Calculated properties

The (110) surface of UCo in I2_13, #199 (4.4 Å thick film) was studied in PBEsol, where its nearest-neighbor distance averaged over all atoms equals 2.534 Å, its separation of the film's two opposite outermost atomic planes equals 2.526 Å and its minimum nearest-neighbour distance equals 2.519 Å. A slab model of the (100) surface of Ir2CoNi (slab thickness of about 7 Å) was studied in HSE12, where its density of states within about 0.2 eV of the Fermi energy equals 0.252 states/eV per atom, its spin polarization near the Fermi level equals 24.64 % and its largest local spin magnetic moment μ_spin equals 2.287 μ_B. Within mTASK, a vanadium-on-platinum substitution in ZrPtS3Te in P3m1, #156 (1 out of 4) is found to have a total spin moment per cell of 0.999 μ_B and a largest local spin magnetic moment μ_spin of 1.918 μ_B. A sheet of Sc2CF2 in P-3m1 (2 layers) was studied in r2SCAN+D3(BJ), where its cleaving energy equals 0.54 J/m^2.